- theta-Al2O3, Ga_{Al}–H_{i} pair, charge 0, spin 1/2, on the Al site with 4 O at a mean 1.77 Å, about C1 symmetry, nucleus: O with 3 Al at 1.77 to 1.88 Å, 2.22 Å from the atom with the most spin: DD-PBE0 on HSE06 geometries (remark: this charge is never the stable one) ¹⁷O isotropic hyperfine coupling constant -39.3 MHz, A_dip(¹⁷O) (A∥ = A_iso + 2A_dip) -6.76 MHz, electric quadrupole interaction constant eQV_zz/h of O-17 2.99 MHz, Voronoi spin population of the atom 0.038 electrons
- baddeleyite-type HfO2, Ti_{Hf}–N_{i} pair, charge 0, spin 1/2, about C1 symmetry, nucleus: O with 1 N at 1.32 Å, 1 Ti at 1.94 Å and 2 Hf at 2.54 to 2.81 Å, part of the defect, 1.32 Å from the atom with the most spin: HSE06 (remark: this charge is never the stable one) ¹⁷O isotropic hyperfine coupling constant -32.2 MHz, A_dip(¹⁷O) (A∥ = A_iso + 2A_dip) -61.7 MHz, electric quadrupole interaction constant eQV_zz/h of O-17 -8.19 MHz, quadrupolar asymmetry parameter ηQ 0.49, Voronoi spin population of the atom 0.348 electrons, PAW-sphere s spin population of the atom 0.006 electrons